DFT results

NbHfSe4, two-dimensional (2D) nanosheet / DFT-PBEsol / work function 5.08 eV
Cs3BiSbBr9 (space group P3m1) / SevenNet-l3i5 (machine-learned potential) / formation energy -1.33 eV/atom
Ga3AlMgCdO8 (space group R3m, No. 160) / SevenNet-0 (machine-learned potential) / bulk modulus 162 GPa
PZT 50/50 (space group Pmm2, No. 25) / PW91 / formation energy -2.48 eV/atom
V2WC3 (space group P-62c), (10-10) surface, 12.8 Å film / DFT-PBEsol / computed band gap 0.00 eV
hP12-tungsten diboride (space group P63/mmc, No. 194), neutral W vacancy, 48-atom simulation cell / DFT-PBE / density of states within about 0.4 eV of the Fermi level 0.274 states/eV per atom
zirconium titanate (space group P2/c, No. 13), (001) surface, 12.7 Å slab / DFT-r2SCAN / electron affinity 3.65 eV
ZnSr2N2 (space group I4/mmm, No. 139), Bi substituting for Sr, 1 out of 10 / DFT-r2SCAN / substitution energy 3.36 eV